Calculated properties

CdZn3SeSTe2 (space group P3m1, no. 156), m/n superlattice, m = 3, n = 3; PET-OMat-S+D3(BJ) (machine-learned potential); ΔEf -0.5 eV per atom
In3AsSb2 (space group P3m1, no. 156); DFT (r2SCAN) (remark: doubtful: it includes the strain energy of another functional's geometry); ΔEf -0.3 eV per atom
La2SbO2 (space group I4/mmm, no. 139); DFT (r2SCAN); ΔEf -3.0 eV per atom
Ti4Al2BiSb (space group Pmmm), 1 + 1 superlattice; PET-OMat-S (machine-learned potential); ΔEf -0.2 eV per atom